Calculated properties

1. cadmium monosulfide (P63mc), wurtzite structure, in shear on (0001) along [1-100], other stresses relaxed: r2SCAN true shear stress τ at γ = 1.4% 0.21 GPa, true shear stress τ at γ = 3.5% 0.52 GPa, true shear stress τ at γ = 7% 1.02 GPa, true shear stress τ at γ = 10.5% 1.48 GPa, true shear stress τ at γ = 14% 1.89 GPa, true shear stress τ at γ = 17.5% 2.22 GPa
2. β-gallium sesquioxide (C2/m), Zn(Ga)-Cl(O) pair, in its lowest form at each charge: HSE06 (remark: the supercell may bias an open shell's anisotropy; not checked against measurements) (+1/0) charge transition level above the VBM at -1.5% hydrostatic volume change 0.504 eV, (+1/0) charge transition level above the VBM at +1.5% hydrostatic volume change 0.578 eV, ε(+1/0) − E_VBM at +2% biaxial (001) strain 0.617 eV, defect level E(+1/0) − Ev, uniaxially stressed along [100] to -1% strain 0.496 eV, defect level E(+1/0) − Ev, uniaxially stressed along [100] to +1% strain 0.587 eV
3. w-AlN(0001) capacitor (Pt(111) electrodes, shorted, V = 0), 8 cation planes thick, fcc Pt strained to fit the film, abrupt single-domain model, with 1/3 N removed and 1/3 O added for each outermost cation at its top interface, polarized toward the top interface: PBEsol with a finer k-mesh on r2SCAN+rVV10 geometries (remark: not checked against measurements; an electrode reconstructed; an electrode reconstructed in the reference capacitor; includes any change in the interface's reconstruction) ΔE relative to the stoichiometric interface, N2 and O2 references at 0 K, uncorrected -3.14 eV per N replaced
4. corundum (aluminum(III) oxide), Si(Al)-Mg(Al) pair, charge -1, spin 1/2, about C1 symmetry, nucleus: Mg with 6 O at 1.94 to 2.09 Å, part of the defect, 3.11 Å from the atom with the most spin: r2SCAN on HSE06 geometries (remark: this charge is never the stable one; the isotropic part lacks core polarization) A_iso(²⁵Mg) -0.30 MHz, ²⁵Mg axial hyperfine parameter b (A∥ = a + 2b) -0.09 MHz
5. anatase TiO2 (I41/amd), Bi on Ti's site, net spin 1 μB at charge 0 and 0 μB at charge -1: r2SCAN (remark: one charge is never the lowest (negative U); from an extrapolated curve; such barriers missed their lab check, and real ones can be far lower) classical electron-capture energy barrier from the crossing of the configuration-coordinate curves, initial charge 0 0.00 eV
6. wurtzite beryllium monoxide, Ir(Be): HSE06 (remark: spin-orbit coupling matters here, and is left out; less sure for a partly filled d or f shell; the host's gap may be too narrow) ε(0/−1) − Ev 5.56 eV, Ec − ε(0/−1) 4.00 eV, ε(−1/−2) − Ev 6.52 eV, Ec − ε(−1/−2) 3.04 eV, ε(−2/−3) − Ev 7.39 eV, Ec − ε(−2/−3) 2.17 eV
7. clean Si0.5Ge0.5(001)(2×1), gain peak (mostly the symmetric B-H stretch of BH2 bonded to Si) in the infrared difference spectrum (after less before, reacting groups only, field normal to the surface, 20 cm-1 line width) of the step BH3(g) → BH2* + H* (at the two atoms of one dimer (bare Si and bare Si)), 2.5 nm² cell: r2SCAN+rVV10 (remark: not checked against measurements; the product may have lower forms) IR band strength gained per cell, quoted for a single line with the same peak height 27 km/mol
8. amorphous indium zinc oxide with an atomic In:Zn ratio of 1:2, O atom (bonded to 2 In and 2 Zn; 2.77 Å from the defect) at interstitial H (charge +1; as a hydroxyl; nearest metals Zn at 2.4 Å, Zn at 2.5 Å, In at 2.7 Å, In at 2.7 Å and Zn at 3.0 Å): r2SCAN (remark: such values missed their lab check; a learned potential made the glass) ¹⁷O quadrupole coupling constant (C_Q) -3.68 MHz, electric field gradient asymmetry parameter 0.44
9. MgO (Fm-3m), Na on Mg's site next to a vacancy of Mg, charge -1, spin 1, about C2v symmetry, nucleus: O with 4 Mg at 2.02 to 2.17 Å and 1 Na at 2.25 Å, with the most spin, mean of 2 alike: HSE06 ¹⁷O isotropic hyperfine coupling constant -20.5 MHz, axial component of the ¹⁷O hyperfine tensor, (A∥ − A_iso)/2 -59.2 MHz, quadrupolar coupling constant χ of oxygen-17 -15.4 MHz, asymmetry parameter η 0.10, ∫(ρ↑ − ρ↓) dV over the atom's Voronoi cell 0.801 electrons, net s-electron spin within the atom's projector augmented-wave sphere 0.011 electrons
10. amorphous Si30B8O72 (borosilicate glass, 4 B : 15 Si), one HF molecule, at one cell's bottleneck, in a ring of 8 Si, 2 B and 10 O atoms, centred 2.1 Å from the nearest atom of the undisturbed glass, closest contact H to O 1.46 Å: rev-vdW-DF2 on r2SCAN+rVV10 geometries (remark: not checked against measurements; the glass is a bond-switching model) activation energy for permeation, from the gas phase to the top of the easiest path through the glass 0.32 eV, percolation barrier for diffusion through the glass, measured from the deepest site 0.76 eV
11. wolfram (Pm-3n), I(i) diffusion, under 1 bar of I2, as if the solution stayed dilute and no compound formed: r2SCAN + harmonic transition-state theory (remark: not checked against measurements; the small cell strains the interstitial, raising its energy; the small cell strains the saddle, raising its energy) log₁₀[Φ/(atoms m⁻¹ s⁻¹)] at 100 °C -157.2, log₁₀[Φ/(atoms m⁻¹ s⁻¹)] at 400 °C -79.6, log₁₀[Φ/(atoms m⁻¹ s⁻¹)] at 800 °C -43.6
12. non-crystalline In–Ga–Zn oxide with [In]:[Ga]:[Zn] = 2:1:1, O atom (bonded to 4 In; 2.38 Å from the defect) at an O vacancy with one H 2.6 Å away (charge -1; as H on metal; the missing O was bonded to 3 In; the metals nearest to the vacant site are In at 1.7 Å, In at 1.8 Å, In at 2.3 Å, In at 3.1 Å and Ga at 3.4 Å): LAK on r2SCAN geometries (remark: such values missed their lab check; a learned potential made the glass; it may ionize in a larger cell; metals trap two of the electrons, and in HSE06 such forms are almost never as stable as charge +1; the sign means little, as η is near 1) ¹⁷O quadrupole coupling constant (C_Q) 1.99 MHz